First-principles data

When a vanadium dopant on a B site in cubic boron nitride (μ_tot(q = +1) = 1 μB, μ_tot(q = 0) = 2 μB) is calculated with HSE06 (remark: from an extrapolated curve; such barriers missed their lab check, and real ones can be far lower), the classical capture barrier from the configuration-coordinate curves (hole capture at charge 0) is 1.12 eV. We ran r²SCAN on a Cr dopant on a Ti site in rutile titania (space group No. 136) (μ_tot(q = 0) = 2 μB, μ_tot(q = -1) = 3 μB) (remark: depends on the cell's size; the host also self-traps holes; such barriers missed their lab check, and real ones can be far lower) and found that its classical capture barrier from the configuration-coordinate curves (hole capture at charge -1) is 0.00 eV and its Marcus capture barrier (hole capture at charge -1) is 0.00 eV. When a La dopant on a Hf site neighboring an Y dopant on a Hf site in monoclinic hafnium dioxide (charge -1, spin 1/2, about C1 symmetry, nucleus: Y with 7 O at 2.15 to 2.46 Å, part of the defect, 2.17 Å from the atom with the most spin) is calculated with PBEsol on HSE06 geometries (remark: this charge is never the stable one), the net spin on the atom (in its Voronoi cell) is -0.005 electrons. We ran ωB97X-D3(BJ) on gaseous In(CH3O)2(CH3) and found that its dipole moment is 0.69 D. When F diffusion away from the bulk at the Al-terminated NiAl(100) surface (4.5 F/nm² adlayer (3 per cell), initial state: weakest-bound atom at its most stable site up to 2.15 Å deep, final state: at its most stable surface site, others adsorbed throughout) is calculated with r2SCAN+rVV10 + harmonic transition-state theory on rescaled rev-vdW-DF2 geometries and vibrations (remark: not checked against measurements; metastable, as a structure with another adatom moved lies lower; a lower minimum on the inner side makes the barrier from there higher; the saddle leads to a state with another adatom moved), the log10 of the rate constant in s⁻¹ (200 °C) is 5.0, the log10 of the rate constant in s⁻¹ (300 °C) is 6.4 and the log10 of the rate constant in s⁻¹ (400 °C) is 7.4. We ran r²SCAN on an O atom (neighbours Zn at 1.96 Å (which has 4 O), Zn at 1.99 Å (4 O), Zn at 2.00 Å (4 O), In at 2.12 Å (5 O)) in amorphous In-Zn oxide (In:Zn = 1:5) (defect-free, quenched sample 5) (remark: not checked against measurements; a learned potential made the glass) and found that its initial-state O 1s binding-energy shift (relative to its element's mean in the defect-free film) is 0.01 eV. We ran r2SCAN+rVV10 on the etch step (*C)3CH + HCl(g) → (*C)3CCl + H2(g) (HCl replacing H) on H-saturated diamond(111) with every topmost C atom capped by one H (in-plane cell area of 0.88 nm²) and found that its length of the new C-Cl bond in the product is 1.87 Å. When wz-CdSe (P6_3mc) with 2.78% In substitution on the Cd sublattice, 4.9×10²⁰ cm⁻³ (periodically arranged neutral impurities, cell dimensions from r2SCAN+rVV10 for the undoped crystal, no spin-orbit interaction) is calculated with HSE06 on r2SCAN geometries (remark: not checked against measurements), the band velocity relative to the undoped band's (corrected for the array's band folding, at the Fermi surface) is 0.96, the spectral weight kept by the unfolded band (at the Fermi surface) is 83 %, the share of the band on In (at the Fermi surface) is 12 % and the share of the band on the replaced atom before doping (at the Fermi surface) is 1.3 %. We ran HSE06 on substitutional N at the O site in a-InGaZnO with In:Ga:Zn = 2:2:1 (site: O, original bonds: O–Ga 1.85 Å, O–Ga 1.86 Å, O–In 2.25 Å) (remark: a learned potential made the glass; not checked against measurements, and a related check on crystals missed; a single hole may be bound too weakly; one site in one model; includes a lasting rearrangement of the glass) and found that its effective correlation energy U is 0.04 eV. We ran harmonic transition-state theory on optB88-vdW//rev-vdW-DF2 on the dissociation of adsorbed Al(CH3CH(CH2)CH3)3F into adsorbed Al(CH3CH(CH2)CH3)3 and adsorbed F on Al-terminated D0₂₃-ZrAl3(110) (remark: the same calculation in rev-vdW-DF2 missed its lab check on barriers; only an estimate, as no saddle converged; a reactant or product has no intact minimum) and found that its log10 of the forward rate constant in s⁻¹ (200 °C) is 4.1, its log10 of the forward rate constant in s⁻¹ (300 °C) is 5.7 and its log10 of the forward rate constant in s⁻¹ (400 °C) is 6.7. When a P dopant on a Si site neighboring a C-site vacancy in 4H-silicon carbide (space group No. 186) (quasi-cubic (k) C and Si sites, total magnetic moment 1 μ_B for q = +2 and 0 μ_B for q = +1, metastable configuration for q = +1) is calculated with DD-r2SCAN, the mass-weighted displacement ΔQ between the charge states (+2/+1) is 1.20 amu^½ Å and the largest displacement of an atom between the charge states (+2/+1) is 0.11 Å. We ran optB86b-vdW on r2SCAN geometries on vacancy-mediated migration of Si in TaN (tantalum mononitride) (space group No. 189) (Ta-site substitutional–vacancy pair, vacancy also on the Ta site) (remark: the same calculation in r2SCAN missed its lab check; may not be converged with the cell's size) and found that its activation energy of diffusion at a fixed vacancy concentration is 3.84 eV. We ran PBEsol on a Pd dopant on a Zn site in zincite (zinc(II) oxide) (charge state +1, 3 unpaired electrons) and found that its on-site force constant of Pd (softest direction) is 9.5 eV/Å², its on-site force constant of Pd (intermediate direction) is 10.4 eV/Å² and its on-site force constant of Pd (stiffest direction) is 10.4 eV/Å². We ran HSE06 on r2SCAN+rVV10 geometries on 2H-WSe2 (P63/mmc) substitutionally doped with molybdenum to 6.7×10²⁰ cm⁻³ (4.17% of the tungsten sites) (ordered uncharged dopants in a bulk layered crystal, r2SCAN+rVV10-optimized lattice of the undoped material, spin-orbit effects ignored) (remark: not checked against measurements) and found that its band velocity relative to the undoped band's (corrected for the array's band folding, conduction band, at the level that one electron per dopant would reach) is 0.98, its spectral weight kept by the unfolded band (conduction band, at the level that one electron per dopant would reach) is 98 %, its share of the band on Mo (conduction band, at the level that one electron per dopant would reach) is 7.3 % and its share of the band on the replaced atom before doping (conduction band, at the level that one electron per dopant would reach) is 3.2 %. We ran HSE06 on a Si vacancy near the Si(001)/pseudomorphic Ge interface (2.1 Å into Si from interface 1, 4-fold Si-coordinated site) (remark: one site in one model) and found that its net spin moment (charge state -2) is 0.00 μB and its shortest distance across the vacancy, Si-Si (charge state -2) is 2.52 Å. When the gas-phase ligand exchange BH(CH3)2 + SiH4 → BH2CH3 + SiH3CH3 is calculated with transition-state theory with Eckart tunneling on r2SCAN-D4//ωB97X-D3(BJ) (remark: not checked against measurements), the log10 of the rate constant in cm³ molecule⁻¹ s⁻¹ (100 °C, high-pressure limit) is -26.6, the log10 of the rate constant in cm³ molecule⁻¹ s⁻¹ (200 °C, high-pressure limit) is -23.9, the log10 of the rate constant in cm³ molecule⁻¹ s⁻¹ (300 °C, high-pressure limit) is -22.1 and the log10 of the rate constant in cm³ molecule⁻¹ s⁻¹ (400 °C, high-pressure limit) is -20.9. We ran r2SCAN+rVV10 with HSE06 band edges on a Rh dopant on a Cd site in wurtzite cadmium(II) sulfide (space group No. 186) (μi = μi(pure element) for every species) (remark: not checked against measurements) and found that its formation energy with Fermi level in mid gap is 2.36 eV and its most stable charge with Fermi level in mid gap is 0.00 e. When the antipolar Pbca phase of ZrO2 with Y substituted on 12.5% of the cation sites and 3.12% of the O sites vacant for charge compensation (εxx = εyy = 0% referred to the polar phase's (001) plane, this phase's own lowest-energy orientation, one SQS realization, Zr28Y4O62) is calculated with r2SCAN+rVV10, the mean Bader charge of Y is 2.25 e, the mean Bader charge of Zr is 2.68 e and the mean Bader charge of O is -1.36 e. When In on Ga's site next to Mn on Ga's site in wurtzite GaN (space group P63mc) (charge +2, spin 1, about C1 symmetry, nucleus: In with 4 N at 2.08 to 2.18 Å, part of the defect, 3.25 Å from the atom with the most spin) is calculated with PBEsol on HSE06 geometries (remark: the isotropic part lacks core polarization), the isotropic ¹¹⁵In hyperfine coupling a is 44.4 MHz and the axial ¹¹⁵In hyperfine coupling b (A∥ = a + 2b) is 4.35 MHz. We ran rev-vdW-DF2 on the band of the Si-O stretch of OH bonded to Hf and Si (one mode per cell) at the reacting site after the step O-H* + O-Hf(OMe)3* → (O)2Hf(OMe)2* + MeOH (earlier: Hf(OMe)4 monomer binds at O-H and loses OMe as MeOH) on amorphous SiO2 with a surface OH density of 4.1 nm⁻² (simulation cell of 1.5 nm²) (remark: one small patch, and a learned potential made the glass; the product may have lower forms) and found that its mean length of the stretching bonds is 1.692 Å. When an O atom (neighbours Ga at 1.85 Å (which has 4 O), Zn at 2.00 Å (3 O), In at 2.05 Å (5 O), Zn at 2.42 Å (6 O); 2.78 Å from the defect) at an O vacancy (charge 0; the missing O was bonded to 1 In and 2 Zn; nearest metals Zn at 1.7 Å, Zn at 1.8 Å, In at 1.8 Å, In at 3.2 Å and Ga at 3.5 Å) in amorphous phase of In-Ga-Zn-O with 3:1:2 cation stoichiometry (broadening = 1 eV, energy calibrated to expt. ZnO peak) is calculated with r2SCAN with a full core hole (remark: such values missed their lab check; a learned potential made the glass), the onset of the O K-edge absorption (where the cross-section reaches 0.25 Mb) is 531.99 eV, the centroid of the O K-edge absorption (over 528 to 548 eV) is 538.59 eV, the peak energy of the O K-edge absorption (1st of 5 peaks) is 533.8 eV, the peak energy of the O K-edge absorption (2nd of 5 peaks) is 535.3 eV, the peak energy of the O K-edge absorption (3rd of 5 peaks) is 538.4 eV and the peak energy of the O K-edge absorption (4th of 5 peaks) is 541.1 eV. When anatase TiO2 with 1 Be for Ti and 1 interstitial Be in 16 formula units (lowest arrangement found, stress-free, space group P1, the ideal anatase cell's axes a ≤ b) is calculated with r2SCAN+rVV10 (remark: this method missed its lab check; the cell is polar, so this may be a frozen ferroelectric's response), the soft-mode share of the ionic permittivity along c is 0.10. When a surface O atom (bonded to O and 5 La; 3.4 Å below the adsorbate-free surface's top heavy atom) beside reacted Cl2 (split into 2 × Cl (on La)) on hydroxyl-terminated hexagonal La2O3(0001) with a surface OH density of 10.0 nm⁻² (at a coverage of 0.83/nm²) is calculated with r2SCAN ΔSCF on r2SCAN+rVV10 geometries (remark: its lab check passed, but had no case like this; one of several forms of this termination; the surface is metastable, as it has a lower form; the substrate's O line converged slowly; other products may be lower), the initial-state part of the O 1s shift (relative to the substrate's own line) is 2.50 eV. When Re on As's site in monoclinic As2Se3 (space group P21/c) (on the 4e site with 3 Se neighbours at a mean 2.43 Å) is calculated with r2SCAN+rVV10, the Bader charge of the Re atom (defect charge 0) is 0.75 e, the Bader charge of the Re atom (defect charge -1) is 0.71 e and the Bader charge of the Re atom (defect charge -2) is 0.65 e. We ran r²SCAN on an O atom (bonded to 2 Ga and 1 Zn; 3.94 Å from the defect) at interstitial H (charge +1; as a hydroxyl; nearest metals Ga at 2.4 Å, Zn at 2.5 Å, Ga at 2.6 Å, Ga at 3.0 Å and Ga at 3.1 Å) in gallium zinc oxide (amorphous, 2 Ga per 1 Zn) (remark: such values missed their lab check; a learned potential made the glass) and found that its quadrupole coupling C_Q of ¹⁷O is 4.90 MHz and its field-gradient asymmetry η is 0.69. When AlN (space group P63mc) with 1.39% Ge occupancy of the Al sites (6.7×10²⁰ Ge atoms per cm³) (periodic dopants in the neutral charge state, lattice vectors of the r2SCAN-relaxed undoped host, spin-orbit effects omitted) is calculated with LAK on r2SCAN geometries (remark: not checked against measurements; the conduction band edge is ill-defined), the shift on doping of the lowest level into which the conduction band edge splits (minority spin) is -0.437 eV, the spectral weight of the lowest level into which the conduction band edge splits (minority spin) is 42 %, the shift on doping of the second-lowest level into which the conduction band edge splits (minority spin) is 0.203 eV and the spectral weight of the second-lowest level into which the conduction band edge splits (minority spin) is 55 %. We ran HSE06 on In_P near the interface of pseudomorphic In0.5Ga0.5As on InP(001) (d = 2.1 Å from interface 1 into InP, NN: 4 In) (remark: one site in one model; this method missed its lab check) and found that its isotropic In-115 hyperfine coupling of the atom with the most spin (charge state +1) is -147.9 MHz. We ran r2SCAN with semicore states on an In atom (bonded to 5 O at 2.11 to 2.21 Å) in indium gallium oxide (amorphous, 1 In per 1 Ga) (defect-free, melt-quenched sample 8) (remark: such values missed their lab check, which had only other elements; a learned potential made the glass) and found that its quadrupole coupling C_Q of ¹¹⁵In is 139 MHz. When substitutional hydrogen on an oxygen site, H_O, in amorphous indium gallium zinc oxide (In:Ga:Zn = 3:2:1) (averaged over sites) is calculated with HSE06 + transition-state theory with r2SCAN prefactors (remark: a learned potential made the glass; not checked against measurements; in r2SCAN it would probably ionise first at some sites), the log10 of the lowest-barrier hop's rate per second (charge +1, from H on metal to a hydroxyl, at 100 °C) is -1.9, the log10 of the lowest-barrier hop's rate per second (charge +1, from H on metal to a hydroxyl, at 250 °C) is 2.4 and the log10 of the lowest-barrier hop's rate per second (charge +1, from H on metal to a hydroxyl, at 400 °C) is 4.8. When the reaction Hf* + 4 F* + 2 SiH4(g) → Hf vacancy + HfH2F2(g) + 2 SiH3F(g) at a top Hf atom (originally bonded to 6 F) on a-HfOF2 (cell area 1.39 nm²) is calculated with rev-vdW-DF2//r2SCAN+rVV10 (remark: r2SCAN+rVV10 missed its lab check on which materials etch; one site of one small amorphous model), the overall reaction energy per atom removed is 4.43 eV. We ran rev-vdW-DF2 on a single W adatom on bare WC(0001), ending in W (remark: the same calculation in r2SCAN+rVV10 missed its lab check on metal adatoms) and found that its adsorption energy from the free atom (negative if bound) is -6.731 eV. We ran r²SCAN on an Ir dopant on a Ta site in AlTa2C (space group No. 194) and found that its magnetic moment of Ir is 0 μB, its relaxation volume is -2.7 Å³, its shortest Ir-C distance is 2.27 Å and its shortest Ir-Al distance is 2.63 Å.